Relaxed structures from a DFT study of these cases:
- H2 adsorbed on amorphous Al2O3 with 7.2 OH per nm², carrying the product of O-H* + Mo(PhEt)2 → O-Mo(PhEt)(PhEt·H)*
- the reaction Mo(PhEt)(PhEt·H)* + H2 → Mo(PhEt·H)(H2)* + PhEt on amorphous Al2O3 with 7.2 OH per nm², carrying the product of O-H* + Mo(PhEt)2 → O-Mo(PhEt)(PhEt·H)*
- the reaction Mo(PhEt)(PhEt·H)* + H2 → MoH(PhEt)* + PhEt·H2 on amorphous Al2O3 with 7.2 OH per nm², carrying the product of O-H* + Mo(PhEt)2 → O-Mo(PhEt)(PhEt·H)*

They can include metastable forms and reference structures, such as a clean host or a free molecule. Learned potentials proposed many of the starting structures, and made any amorphous part.

A slab (Al72C8H38MoO122), relaxed in r2SCAN+rVV10 with the first 104 atoms held:
241
Lattice="14.9465 0 0 -0.4733 14.8365 0 0 0 30" pbc="T T F"
H 10.179 3.767 6
H 2.469 11.185 6
H 1.038 0.044 6.198
H 8.275 7.462 6.198
H 3.041 3.541 6.731
H 10.277 10.959 6.731
O 0.355 0.411 6.761
O 10.582 3.503 6.828
O 7.592 7.829 6.761
O 2.872 10.921 6.828
H 12.92 3.476 7.071
H 5.21 10.894 7.071
O 3.419 3.941 7.52
O 10.655 11.36 7.52
H 5.532 0.909 7.611
H 12.769 8.327 7.611
O 12.959 4.206 7.703
H 6.51 6.627 7.696
O 5.249 11.624 7.703
H 13.746 14.045 7.696
O 0.908 3.279 7.923
O 9.609 5.759 7.856
O 8.144 10.697 7.923
O 1.899 13.177 7.856
O 2.869 1.349 8.008
O 5.553 1.782 8.013
O 10.106 8.767 8.008
O 12.79 9.2 8.013
O 9.796 0.95 8.106
Al 0.861 1.464 8.097
Al 9.611 2.621 8.104
O 7.967 3.343 8.13
Al 11.228 4.802 8.081
O 2.086 8.368 8.106
Al 8.097 8.882 8.097
Al 1.901 10.039 8.104
O 0.257 10.761 8.13
Al 3.518 12.22 8.081
O 6.422 5.827 8.281
O 13.659 13.245 8.281
Al 8.092 5.105 8.485
Al 0.382 12.523 8.485
Al 4.02 2.601 8.626
O 11.853 6.381 8.639
Al 11.257 10.019 8.626
O 4.143 13.8 8.639
O 14.058 1.818 8.656
O 6.348 9.236 8.656
Al 2.06 4.405 8.78
Al 10.14 7.227 8.85
Al 9.296 11.824 8.78
Al 2.43 14.646 8.85
Al 14.329 3.702 8.858
Al 6.62 11.12 8.858
O 3.364 5.818 9.201
O 10.6 13.236 9.201
Al 6.812 2.434 9.336
O 10.482 3.667 9.326
Al 14.048 9.853 9.336
O 2.772 11.086 9.326
Al 10.332 0.011 9.432
O 1.192 0.202 9.424
Al 2.622 7.429 9.432
O 8.428 7.62 9.424
O 5.396 3.583 9.509
O 0.506 5.039 9.528
Al 5.085 5.312 9.5
O 12.633 11.001 9.509
O 7.743 12.458 9.528
Al 12.322 12.73 9.5
O 2.82 3.28 9.972
O 10.057 10.698 9.972
Al 12.64 7.015 10.114
Al 4.93 14.433 10.114
O 6.635 0.832 10.174
Al 13.199 1.684 10.16
O 8.344 5.219 10.245
O 13.872 8.251 10.174
Al 5.489 9.102 10.16
O 0.634 12.638 10.245
O 11.574 0.961 10.329
O 3.864 8.38 10.329
O 13.266 3.426 10.36
O 5.556 10.844 10.36
O 3.74 0.205 10.503
O 10.977 7.623 10.503
O 8.234 2.634 10.619
O 0.524 10.052 10.619
Al 7.493 6.852 10.739
O 1.411 7.275 10.674
Al -0.216 14.27 10.739
O 8.648 14.694 10.674
Al 9.451 3.925 10.782
Al 1.741 11.344 10.782
O 5.783 6.028 10.955
O 13.02 13.446 10.955
O 13.334 5.786 11.122
O 5.624 13.205 11.122
Al 0.322 5.853 11.183
Al 7.559 13.271 11.183
O 14.385 0.993 11.252
O 6.675 8.411 11.252
Al 7.978 1.094 11.604
Al 0.268 8.512 11.604
Al 2.657 3.556 11.636
Al 9.893 10.956 11.642
Al 12.519 4.335 11.692
Al 4.799 11.741 11.705
O 10.719 4.45 11.951
O 3 11.843 11.961
Al 2.918 0.422 12.084
Al 11.083 0.91 12.099
Al 10.172 7.812 12.084
Al 3.328 8.339 12.095
O 1.118 4.392 12.164
O 8.618 6.92 12.21
O 8.36 11.788 12.189
O 0.896 14.357 12.184
O 4.011 4.331 12.488
O 11.233 11.74 12.5
O 9.574 1.694 12.567
O 2.763 2.109 12.571
O 0.147 6.917 12.628
O 1.827 9.113 12.595
O 10.046 9.498 12.572
O 7.377 14.346 12.62
O 12.428 2.011 12.724
Al 5.189 5.752 12.689
O 13.815 9.097 12.718
O 4.654 9.446 12.677
Al 12.434 13.127 12.682
O 6.644 1.716 12.772
Al 14.024 1.192 12.925
Al 6.245 8.649 12.897
O 3.734 6.911 13.059
O 10.962 14.318 13.071
O 11.358 7.136 13.18
O 3.626 14.708 13.243
O 6.654 4.762 13.324
O 13.901 12.117 13.31
O 12.733 4.486 13.506
O 6.242 7.058 13.527
O 4.988 11.912 13.514
O 13.469 14.421 13.511
Al 7.824 6.283 13.711
Al 0.119 13.606 13.666
Al 5.456 0.793 13.774
Al 0.71 3.903 13.839
Al 10.853 4.881 13.795
Al 12.646 8.181 13.761
Al 3.091 12.159 13.847
Al 6.657 3.116 13.852
Al 13.908 10.464 13.866
Al 7.925 11.245 13.865
O 14.691 2.403 14.035
Al 3.693 3.464 14.041
O 6.797 9.904 13.968
Al 10.916 10.832 14.042
Al 9.481 2.044 14.309
O 9.123 5.158 14.331
Al 0.336 6.913 14.34
O 1.508 12.727 14.317
Al 7.592 14.286 14.323
Al 1.734 9.455 14.363
O 5.057 2.445 14.53
Al 12.515 2.767 14.479
O 10.786 3.175 14.531
O 12.273 9.83 14.501
Al 4.862 10.176 14.481
O 3.095 10.519 14.588
H 8.713 4.257 14.659
O 1.208 0.099 14.836
O 8.082 2.916 14.816
O 2.084 3.215 14.77
O 0.105 5.216 14.802
O 9.3 10.535 14.784
O 7.355 12.611 14.794
O 9.513 0.323 14.883
O 4.066 5.091 14.891
Al 3.53 6.969 14.94
O 13.602 7.197 14.909
O 8.564 7.443 14.936
O 1.832 7.7 14.888
O 0.24 10.032 14.904
O 11.216 12.483 14.912
Al 10.758 14.375 14.933
O 5.934 14.633 14.909
Al 13.179 5.419 15.086
Al 5.467 12.838 15.076
O 12.338 1.078 15.195
O 4.653 8.48 15.19
O 11.402 5.724 15.345
O 3.728 13.156 15.34
Al 1.244 1.738 15.391
Al 2.169 14.009 15.474
Al 8.78 9.047 15.639
O 13.125 3.76 15.919
H 4.143 5.034 15.861
Al 9.881 6.504 15.86
O 5.429 11.195 15.944
H 11.26 12.419 15.882
H 12.653 0.969 16.101
H 3.781 1.488 16.135
H 5.058 8.331 16.053
O 2.972 0.975 16.268
O 10.285 8.282 16.345
H 6.232 10.809 16.349
H 13.911 3.357 16.354
O 0.234 2.183 16.74
O 3.631 6.624 16.698
O 10.834 14.079 16.7
O 7.596 9.584 16.793
H 11.011 8.627 16.862
O 1.698 13.689 17.216
O 9.19 5.834 17.282
H 3.094 7.143 17.295
H 10.235 14.562 17.268
H 9.323 4.911 17.493
H 1.631 12.79 17.543
H 0.632 2.066 17.608
H 7.465 9.062 17.586
H 4.415 1.094 18.191
Mo 2.902 0.38 18.414
H 14.217 14.29 19.117
H 0.515 1.837 19.539
H 2.612 3.234 19.514
C 1.475 1.381 19.754
C 2.658 2.185 19.765
H 0.038 12.976 19.995
H 4.778 2.161 20.111
C -0.216 14.038 20.052
C 1.516 0.018 20.174
C 3.863 1.584 20.159
C 3.949 0.173 20.345
C 2.287 14.222 20.393
H 4.437 14.545 20.505
H 2.337 13.169 20.635
H 12.878 13.704 21.129
C 13.793 14.287 21.234
H 13.989 0.504 21.298
H 14.272 14.012 22.175

A slab (Al72C16H48MoO122), relaxed in r2SCAN+rVV10 with the first 104 atoms held:
259
Lattice="14.9465 0 0 -0.4733 14.8365 0 0 0 30" pbc="T T F"
H 10.179 3.767 6
H 2.469 11.185 6
H 1.038 0.044 6.198
H 8.275 7.462 6.198
H 3.041 3.541 6.731
H 10.277 10.959 6.731
O 0.355 0.411 6.761
O 10.582 3.503 6.828
O 7.592 7.829 6.761
O 2.872 10.921 6.828
H 12.92 3.476 7.071
H 5.21 10.894 7.071
O 3.419 3.941 7.52
O 10.655 11.36 7.52
H 5.532 0.909 7.611
H 12.769 8.327 7.611
O 12.959 4.206 7.703
H 6.51 6.627 7.696
O 5.249 11.624 7.703
H 13.746 14.045 7.696
O 0.908 3.279 7.923
O 9.609 5.759 7.856
O 8.144 10.697 7.923
O 1.899 13.177 7.856
O 2.869 1.349 8.008
O 5.553 1.782 8.013
O 10.106 8.767 8.008
O 12.79 9.2 8.013
O 9.796 0.95 8.106
Al 0.861 1.464 8.097
Al 9.611 2.621 8.104
O 7.967 3.343 8.13
Al 11.228 4.802 8.081
O 2.086 8.368 8.106
Al 8.097 8.882 8.097
Al 1.901 10.039 8.104
O 0.257 10.761 8.13
Al 3.518 12.22 8.081
O 6.422 5.827 8.281
O 13.659 13.245 8.281
Al 8.092 5.105 8.485
Al 0.382 12.523 8.485
Al 4.02 2.601 8.626
O 11.853 6.381 8.639
Al 11.257 10.019 8.626
O 4.143 13.8 8.639
O 14.058 1.818 8.656
O 6.348 9.236 8.656
Al 2.06 4.405 8.78
Al 10.14 7.227 8.85
Al 9.296 11.824 8.78
Al 2.43 14.646 8.85
Al 14.329 3.702 8.858
Al 6.62 11.12 8.858
O 3.364 5.818 9.201
O 10.6 13.236 9.201
Al 6.812 2.434 9.336
O 10.482 3.667 9.326
Al 14.048 9.853 9.336
O 2.772 11.086 9.326
Al 10.332 0.011 9.432
O 1.192 0.202 9.424
Al 2.622 7.429 9.432
O 8.428 7.62 9.424
O 5.396 3.583 9.509
O 0.506 5.039 9.528
Al 5.085 5.312 9.5
O 12.633 11.001 9.509
O 7.743 12.458 9.528
Al 12.322 12.73 9.5
O 2.82 3.28 9.972
O 10.057 10.698 9.972
Al 12.64 7.015 10.114
Al 4.93 14.433 10.114
O 6.635 0.832 10.174
Al 13.199 1.684 10.16
O 8.344 5.219 10.245
O 13.872 8.251 10.174
Al 5.489 9.102 10.16
O 0.634 12.638 10.245
O 11.574 0.961 10.329
O 3.864 8.38 10.329
O 13.266 3.426 10.36
O 5.556 10.844 10.36
O 3.74 0.205 10.503
O 10.977 7.623 10.503
O 8.234 2.634 10.619
O 0.524 10.052 10.619
Al 7.493 6.852 10.739
O 1.411 7.275 10.674
Al -0.216 14.27 10.739
O 8.648 14.694 10.674
Al 9.451 3.925 10.782
Al 1.741 11.344 10.782
O 5.783 6.028 10.955
O 13.02 13.446 10.955
O 13.334 5.786 11.122
O 5.624 13.205 11.122
Al 0.322 5.853 11.183
Al 7.559 13.271 11.183
O 14.385 0.993 11.252
O 6.675 8.411 11.252
Al 7.978 1.094 11.604
Al 0.268 8.512 11.604
Al 2.665 3.56 11.64
Al 9.896 10.967 11.641
Al 12.515 4.33 11.696
Al 4.806 11.743 11.697
O 3.015 11.847 11.936
O 10.711 4.454 11.953
Al 2.943 0.415 12.092
Al 11.056 0.903 12.087
Al 10.181 7.822 12.09
Al 3.327 8.342 12.095
O 1.13 4.363 12.209
O 8.622 6.93 12.215
O 8.362 11.788 12.193
O 0.889 14.407 12.199
O 4.017 4.33 12.496
O 11.242 11.741 12.502
O 9.556 1.694 12.568
O 2.833 2.114 12.587
O 0.146 6.913 12.624
O 1.824 9.121 12.592
O 10.057 9.513 12.581
O 7.376 14.339 12.62
O 12.373 2.01 12.683
Al 5.185 5.748 12.686
O 4.652 9.451 12.671
Al 12.429 13.139 12.678
O 6.657 1.709 12.778
O 13.868 9.118 12.766
Al 13.975 1.207 12.904
Al 6.24 8.648 12.896
O 3.729 6.914 13.063
O 10.946 14.312 13.065
O 11.384 7.182 13.179
O 3.686 14.653 13.184
O 6.649 4.766 13.334
O 13.88 12.145 13.346
O 12.713 4.509 13.505
O 6.236 7.059 13.531
O 4.992 11.927 13.511
O 13.453 14.442 13.501
Al 7.822 6.28 13.712
Al 0.111 13.653 13.679
Al 5.455 0.785 13.775
Al 10.85 4.849 13.807
Al 12.677 8.191 13.774
Al 3.114 12.216 13.802
Al 6.655 3.113 13.851
Al 0.703 3.806 13.893
Al 13.922 10.497 13.897
Al 7.923 11.245 13.871
O 14.499 2.475 13.987
Al 3.669 3.39 14.024
O 6.789 9.907 13.966
Al 10.908 10.814 14.03
O 1.514 12.734 14.206
Al 9.486 2.048 14.309
O 9.123 5.155 14.339
Al 0.357 6.869 14.33
Al 1.729 9.485 14.348
Al 7.582 14.283 14.323
O 5.071 2.438 14.521
Al 12.561 2.764 14.453
O 10.805 3.16 14.536
O 12.289 9.841 14.521
Al 4.85 10.188 14.467
O 3.091 10.552 14.567
H 8.701 4.245 14.661
O 8.089 2.932 14.814
O 2.074 3.053 14.818
O 0.128 5.182 14.811
O 9.293 10.522 14.793
O 7.352 12.61 14.8
O 9.496 0.329 14.88
O 3.927 5.053 14.901
Al 3.508 6.965 14.94
O 13.63 7.188 14.912
O 8.552 7.436 14.946
O 1.813 7.728 14.883
O 11.156 12.473 14.923
Al 10.734 14.378 14.923
O 5.927 14.628 14.924
O 1.127 0.019 15.001
O 0.279 10.151 14.96
Al 13.179 5.414 15.081
Al 5.452 12.842 15.084
O 12.313 1.069 15.189
O 4.63 8.495 15.186
O 11.403 5.729 15.338
O 3.702 13.136 15.37
Al 8.78 9.036 15.644
Al 1.495 1.581 15.678
Al 2.05 13.782 15.653
O 13.117 3.769 15.937
H 3.989 4.982 15.869
Al 9.877 6.491 15.854
O 5.433 11.192 15.937
H 11.104 12.4 15.891
H 5.119 8.317 15.998
H 12.609 0.976 16.103
H 0.992 11.896 16.23
H 13.925 3.374 16.324
O 10.288 8.269 16.343
H 6.236 10.804 16.339
O 2.904 0.649 16.452
H 3.779 0.941 16.718
O 3.606 6.631 16.698
H 13.286 12.706 16.65
O 10.767 14.081 16.697
H 11.047 8.62 16.807
O 7.596 9.566 16.805
O 1.25 12.633 16.813
O 0.339 2.171 16.852
H 12.308 10.493 17.063
H 14.317 8.906 17.249
H 1.578 9.681 17.2
H 10.2 14.626 17.243
O 9.201 5.832 17.291
H 3.245 7.28 17.303
H 3.363 11.366 17.252
H 9.296 4.9 17.479
H 0.551 7.625 17.474
H -0.468 14.697 17.468
H 7.43 9.007 17.566
H 0.666 2.556 17.667
C 13.487 12.794 17.712
C 14.653 8.134 17.945
H 10.466 11.998 17.97
H 13.85 7.403 18.062
C 1.817 10.188 18.129
C 12.179 10.664 18.138
H 10.023 10.291 18.154
C 3.106 10.959 18.228
C 14.164 13.95 18.186
H 3.959 10.326 18.532
C 10.733 11.061 18.463
H 12.428 9.727 18.647
C 13.124 11.743 18.569
Mo 0.498 12.087 18.769
H 3.393 12.994 19.136
C 2.826 12.072 19.197
C 0.092 8.714 19.299
C 1.067 9.86 19.254
H 10.613 11.208 19.538
C -0.386 14.083 19.522
H 0.586 0.137 19.876
H 0.558 7.929 19.91
H 14.147 9.021 19.855
C 13.51 11.89 19.936
C 1.227 10.695 20.405
C 2.112 11.81 20.365
C 14.225 13.021 20.408
H 13.284 11.083 20.624
H 2.122 12.501 21.2
H 0.651 10.49 21.298
H -0.412 13.067 21.445

A slab (Al72C8H40MoO122), relaxed in r2SCAN+rVV10 with the first 104 atoms held:
243
Lattice="14.9465 0 0 -0.4733 14.8365 0 0 0 30" pbc="T T F"
H 10.179 3.767 6
H 2.469 11.185 6
H 1.038 0.044 6.198
H 8.275 7.462 6.198
H 3.041 3.541 6.731
H 10.277 10.959 6.731
O 0.355 0.411 6.761
O 10.582 3.503 6.828
O 7.592 7.829 6.761
O 2.872 10.921 6.828
H 12.92 3.476 7.071
H 5.21 10.894 7.071
O 3.419 3.941 7.52
O 10.655 11.36 7.52
H 5.532 0.909 7.611
H 12.769 8.327 7.611
O 12.959 4.206 7.703
H 6.51 6.627 7.696
O 5.249 11.624 7.703
H 13.746 14.045 7.696
O 0.908 3.279 7.923
O 9.609 5.759 7.856
O 8.144 10.697 7.923
O 1.899 13.177 7.856
O 2.869 1.349 8.008
O 5.553 1.782 8.013
O 10.106 8.767 8.008
O 12.79 9.2 8.013
O 9.796 0.95 8.106
Al 0.861 1.464 8.097
Al 9.611 2.621 8.104
O 7.967 3.343 8.13
Al 11.228 4.802 8.081
O 2.086 8.368 8.106
Al 8.097 8.882 8.097
Al 1.901 10.039 8.104
O 0.257 10.761 8.13
Al 3.518 12.22 8.081
O 6.422 5.827 8.281
O 13.659 13.245 8.281
Al 8.092 5.105 8.485
Al 0.382 12.523 8.485
Al 4.02 2.601 8.626
O 11.853 6.381 8.639
Al 11.257 10.019 8.626
O 4.143 13.8 8.639
O 14.058 1.818 8.656
O 6.348 9.236 8.656
Al 2.06 4.405 8.78
Al 10.14 7.227 8.85
Al 9.296 11.824 8.78
Al 2.43 14.646 8.85
Al 14.329 3.702 8.858
Al 6.62 11.12 8.858
O 3.364 5.818 9.201
O 10.6 13.236 9.201
Al 6.812 2.434 9.336
O 10.482 3.667 9.326
Al 14.048 9.853 9.336
O 2.772 11.086 9.326
Al 10.332 0.011 9.432
O 1.192 0.202 9.424
Al 2.622 7.429 9.432
O 8.428 7.62 9.424
O 5.396 3.583 9.509
O 0.506 5.039 9.528
Al 5.085 5.312 9.5
O 12.633 11.001 9.509
O 7.743 12.458 9.528
Al 12.322 12.73 9.5
O 2.82 3.28 9.972
O 10.057 10.698 9.972
Al 12.64 7.015 10.114
Al 4.93 14.433 10.114
O 6.635 0.832 10.174
Al 13.199 1.684 10.16
O 8.344 5.219 10.245
O 13.872 8.251 10.174
Al 5.489 9.102 10.16
O 0.634 12.638 10.245
O 11.574 0.961 10.329
O 3.864 8.38 10.329
O 13.266 3.426 10.36
O 5.556 10.844 10.36
O 3.74 0.205 10.503
O 10.977 7.623 10.503
O 8.234 2.634 10.619
O 0.524 10.052 10.619
Al 7.493 6.852 10.739
O 1.411 7.275 10.674
Al -0.216 14.27 10.739
O 8.648 14.694 10.674
Al 9.451 3.925 10.782
Al 1.741 11.344 10.782
O 5.783 6.028 10.955
O 13.02 13.446 10.955
O 13.334 5.786 11.122
O 5.624 13.205 11.122
Al 0.322 5.853 11.183
Al 7.559 13.271 11.183
O 14.385 0.993 11.252
O 6.675 8.411 11.252
Al 7.978 1.094 11.604
Al 0.268 8.512 11.604
Al 2.661 3.562 11.635
Al 9.891 10.966 11.637
Al 12.514 4.33 11.696
Al 4.793 11.749 11.708
O 10.71 4.455 11.956
O 2.984 11.852 11.982
Al 2.924 0.417 12.093
Al 11.065 0.909 12.088
Al 10.182 7.827 12.089
Al 3.348 8.325 12.084
O 1.126 4.388 12.179
O 8.626 6.928 12.208
O 8.358 11.793 12.189
O 0.906 14.339 12.208
O 4.02 4.336 12.478
O 11.238 11.741 12.485
O 9.562 1.695 12.568
O 2.807 2.115 12.578
O 0.139 6.917 12.618
O 1.848 9.105 12.579
O 10.032 9.513 12.577
O 7.377 14.341 12.621
O 12.388 2.019 12.682
Al 5.203 5.744 12.689
O 4.66 9.436 12.683
Al 12.443 13.133 12.68
O 6.649 1.709 12.766
O 13.9 9.128 12.786
Al 13.985 1.199 12.917
Al 6.258 8.647 12.898
O 3.739 6.905 13.059
O 10.963 14.321 13.058
O 11.395 7.188 13.167
O 13.948 12.137 13.195
O 3.648 14.676 13.223
O 6.672 4.763 13.311
O 12.714 4.517 13.506
O 6.249 7.058 13.535
O 4.986 11.916 13.516
O 13.469 14.434 13.537
Al 7.839 6.287 13.709
Al 0.116 13.643 13.727
Al 5.455 0.792 13.773
Al 6.672 3.114 13.837
Al 0.688 3.854 13.85
Al 10.847 4.851 13.81
Al 12.683 8.201 13.762
Al 13.885 10.546 13.888
Al 7.93 11.249 13.866
Al 3.08 12.188 13.866
O 14.528 2.487 13.979
Al 3.701 3.437 14.015
O 6.797 9.909 13.968
Al 10.912 10.836 14.027
Al 9.499 2.044 14.312
O 9.123 5.158 14.349
Al 0.346 6.871 14.317
Al 1.806 9.425 14.321
Al 7.598 14.291 14.324
O 5.081 2.453 14.514
Al 12.569 2.776 14.455
O 10.812 3.164 14.538
O 12.279 9.841 14.481
Al 4.876 10.183 14.474
O 1.447 12.666 14.453
O 3.107 10.533 14.581
H 8.705 4.248 14.666
O 1.303 0.164 14.826
O 8.096 2.921 14.808
O 2.089 3.204 14.769
O 0.108 5.198 14.801
O 9.305 10.549 14.792
O 7.355 12.614 14.792
O 9.52 0.323 14.879
O 4.071 5.082 14.879
Al 3.539 6.95 14.93
O 13.633 7.211 14.918
O 8.593 7.465 14.919
O 1.824 7.696 14.869
O 0.334 10.135 14.87
O 11.277 12.492 14.866
Al 10.772 14.378 14.924
O 5.936 14.636 14.913
Al 13.171 5.431 15.084
Al 5.475 12.84 15.074
O 12.34 1.086 15.181
O 4.63 8.481 15.194
O 11.4 5.746 15.335
O 3.729 13.158 15.343
Al 1.529 1.712 15.58
Al 2.211 14.043 15.58
Al 8.789 9.06 15.652
H 13.694 11.653 15.682
H 4.148 5.018 15.847
H 11.454 12.419 15.819
O 13.122 3.785 15.936
Al 9.884 6.519 15.864
O 5.431 11.194 15.943
H 12.734 0.942 16.05
H 4.931 8.373 16.105
H 14.266 13.008 16.065
O 3.063 0.936 16.269
H 13.932 3.396 16.325
O 10.288 8.298 16.375
H 6.235 10.812 16.351
Mo 0.26 11.643 16.382
H 3.913 1.321 16.487
O 3.602 6.63 16.694
O 10.838 14.051 16.677
O 0.361 2.169 16.793
H 0.39 8.231 16.789
H 13.287 9.548 16.769
O 7.602 9.598 16.8
H 10.845 8.583 17.099
O 1.475 13.333 17.06
O 9.199 5.868 17.296
H 2.942 7.014 17.27
C 14.141 9.917 17.33
H 10.341 14.618 17.265
H 9.303 4.942 17.511
C 0.281 8.908 17.636
H 7.433 9.054 17.57
H 11.91 11.417 17.634
H 0.933 13.953 17.552
H 0.657 2.411 17.671
H 2.525 9.229 17.686
C 1.551 9.666 17.881
C 13.935 11.068 18.14
H 0.028 8.276 18.504
C 1.459 10.895 18.457
C 12.586 11.626 18.47
C 0.203 11.581 18.647
H 12.628 12.714 18.56
H 2.364 11.452 18.671
H 0.199 12.52 19.188
H 11.963 9.913 19.657
C 12.013 11.002 19.743
H 11.007 11.374 19.941
H 12.639 11.233 20.607

A slab (Al72C8H40MoO122), relaxed in r2SCAN+rVV10 with the first 104 atoms held:
243
Lattice="14.9465 0 0 -0.4733 14.8365 0 0 0 30" pbc="T T F"
H 10.179 3.767 6
H 2.469 11.185 6
H 1.038 0.044 6.198
H 8.275 7.462 6.198
H 3.041 3.541 6.731
H 10.277 10.959 6.731
O 0.355 0.411 6.761
O 10.582 3.503 6.828
O 7.592 7.829 6.761
O 2.872 10.921 6.828
H 12.92 3.476 7.071
H 5.21 10.894 7.071
O 3.419 3.941 7.52
O 10.655 11.36 7.52
H 5.532 0.909 7.611
H 12.769 8.327 7.611
O 12.959 4.206 7.703
H 6.51 6.627 7.696
O 5.249 11.624 7.703
H 13.746 14.045 7.696
O 0.908 3.279 7.923
O 9.609 5.759 7.856
O 8.144 10.697 7.923
O 1.899 13.177 7.856
O 2.869 1.349 8.008
O 5.553 1.782 8.013
O 10.106 8.767 8.008
O 12.79 9.2 8.013
O 9.796 0.95 8.106
Al 0.861 1.464 8.097
Al 9.611 2.621 8.104
O 7.967 3.343 8.13
Al 11.228 4.802 8.081
O 2.086 8.368 8.106
Al 8.097 8.882 8.097
Al 1.901 10.039 8.104
O 0.257 10.761 8.13
Al 3.518 12.22 8.081
O 6.422 5.827 8.281
O 13.659 13.245 8.281
Al 8.092 5.105 8.485
Al 0.382 12.523 8.485
Al 4.02 2.601 8.626
O 11.853 6.381 8.639
Al 11.257 10.019 8.626
O 4.143 13.8 8.639
O 14.058 1.818 8.656
O 6.348 9.236 8.656
Al 2.06 4.405 8.78
Al 10.14 7.227 8.85
Al 9.296 11.824 8.78
Al 2.43 14.646 8.85
Al 14.329 3.702 8.858
Al 6.62 11.12 8.858
O 3.364 5.818 9.201
O 10.6 13.236 9.201
Al 6.812 2.434 9.336
O 10.482 3.667 9.326
Al 14.048 9.853 9.336
O 2.772 11.086 9.326
Al 10.332 0.011 9.432
O 1.192 0.202 9.424
Al 2.622 7.429 9.432
O 8.428 7.62 9.424
O 5.396 3.583 9.509
O 0.506 5.039 9.528
Al 5.085 5.312 9.5
O 12.633 11.001 9.509
O 7.743 12.458 9.528
Al 12.322 12.73 9.5
O 2.82 3.28 9.972
O 10.057 10.698 9.972
Al 12.64 7.015 10.114
Al 4.93 14.433 10.114
O 6.635 0.832 10.174
Al 13.199 1.684 10.16
O 8.344 5.219 10.245
O 13.872 8.251 10.174
Al 5.489 9.102 10.16
O 0.634 12.638 10.245
O 11.574 0.961 10.329
O 3.864 8.38 10.329
O 13.266 3.426 10.36
O 5.556 10.844 10.36
O 3.74 0.205 10.503
O 10.977 7.623 10.503
O 8.234 2.634 10.619
O 0.524 10.052 10.619
Al 7.493 6.852 10.739
O 1.411 7.275 10.674
Al -0.216 14.27 10.739
O 8.648 14.694 10.674
Al 9.451 3.925 10.782
Al 1.741 11.344 10.782
O 5.783 6.028 10.955
O 13.02 13.446 10.955
O 13.334 5.786 11.122
O 5.624 13.205 11.122
Al 0.322 5.853 11.183
Al 7.559 13.271 11.183
O 14.385 0.993 11.252
O 6.675 8.411 11.252
Al 7.978 1.094 11.604
Al 0.268 8.512 11.604
Al 2.659 3.556 11.636
Al 9.896 10.969 11.64
Al 12.514 4.33 11.696
Al 4.798 11.745 11.704
O 10.71 4.455 11.954
O 2.998 11.87 11.954
Al 2.933 0.412 12.092
Al 11.064 0.909 12.089
Al 10.178 7.826 12.088
Al 3.323 8.351 12.088
O 1.122 4.382 12.179
O 8.623 6.929 12.208
O 8.363 11.793 12.194
O 0.905 14.356 12.198
O 4.012 4.339 12.475
O 11.245 11.742 12.497
O 9.56 1.691 12.57
O 2.821 2.108 12.579
O 0.138 6.917 12.618
O 1.818 9.127 12.602
O 10.049 9.515 12.579
O 7.381 14.339 12.623
O 12.386 2.018 12.682
Al 5.189 5.749 12.688
O 4.65 9.465 12.66
Al 12.437 13.144 12.678
O 6.644 1.703 12.765
O 13.869 9.107 12.763
Al 13.986 1.204 12.916
Al 6.237 8.652 12.895
O 3.73 6.924 13.049
O 10.965 14.321 13.063
O 11.38 7.184 13.178
O 3.656 14.644 13.215
O 6.662 4.765 13.312
O 13.922 12.143 13.263
O 12.71 4.519 13.506
O 6.239 7.062 13.534
O 4.988 11.949 13.519
O 13.472 14.436 13.526
Al 7.827 6.284 13.705
Al 0.134 13.655 13.708
Al 5.447 0.787 13.776
Al 6.664 3.113 13.833
Al 10.846 4.854 13.808
Al 12.663 8.194 13.782
Al 13.868 10.515 13.829
Al 3.109 12.251 13.832
Al 0.683 3.856 13.853
Al 7.919 11.253 13.871
O 14.52 2.492 13.978
Al 3.695 3.436 14.015
O 6.778 9.919 13.96
Al 10.9 10.832 14.037
Al 9.496 2.043 14.313
O 9.119 5.158 14.343
Al 0.342 6.875 14.32
Al 7.592 14.289 14.327
Al 1.761 9.468 14.366
O 1.502 12.72 14.376
O 5.075 2.452 14.508
Al 12.566 2.777 14.454
O 10.808 3.165 14.536
O 12.286 9.856 14.495
Al 4.853 10.209 14.456
O 3.092 10.573 14.529
H 8.702 4.248 14.66
O 8.091 2.92 14.802
O 2.08 3.192 14.766
O 0.104 5.201 14.802
O 9.288 10.533 14.792
O 7.351 12.615 14.808
O 1.238 0.152 14.864
O 9.517 0.321 14.886
O 4.055 5.086 14.864
Al 3.521 6.964 14.919
O 13.627 7.209 14.921
O 8.573 7.454 14.921
O 1.81 7.714 14.856
O 0.25 10.157 14.908
O 11.213 12.479 14.901
Al 10.765 14.382 14.93
O 5.934 14.64 14.919
Al 13.169 5.428 15.089
Al 5.464 12.851 15.102
O 12.333 1.085 15.179
O 4.616 8.507 15.169
O 11.395 5.743 15.339
O 3.72 13.169 15.398
Al 1.514 1.708 15.589
Al 2.158 14.007 15.612
Al 8.77 9.047 15.65
H 4.151 5.03 15.831
O 13.118 3.781 15.937
Al 9.871 6.507 15.859
O 5.413 11.195 15.945
H 14.283 12.344 15.879
H 11.264 12.421 15.871
H 5.054 8.35 16.015
H 12.677 0.967 16.074
O 3.04 0.913 16.25
H 13.927 3.392 16.328
H 6.213 10.798 16.348
O 10.273 8.289 16.363
H 3.883 1.272 16.529
H 13.908 11.873 16.647
O 3.609 6.613 16.667
H 2.787 9.216 16.699
Mo 0.624 11.357 16.651
O 10.864 14.063 16.69
O 0.351 2.18 16.801
O 7.565 9.574 16.787
H 0.542 8.087 17.044
H 10.87 8.583 17.05
O 1.274 13.391 17.072
O 9.181 5.855 17.288
H 3.134 7.153 17.298
C 1.985 9.668 17.272
H 0.533 13.964 17.29
H 10.323 14.573 17.291
H 9.306 4.937 17.519
H 7.429 9.061 17.585
H 0.651 2.425 17.677
C 0.838 8.82 17.796
H 13.651 9.547 17.855
H 3.302 11.293 17.906
C -0.258 9.853 17.954
C 2.332 10.823 18.019
H 1.077 8.266 18.721
C 0.008 10.989 18.795
C 1.352 11.403 18.862
H 12.941 11.63 19.029
H 1.586 12.324 19.384
C 13.879 11.671 19.59
H 14.123 12.731 19.718
H 13.444 9.955 20.844
C 13.693 11.012 20.957
H -0.336 11.075 21.546
H 12.892 11.492 21.521
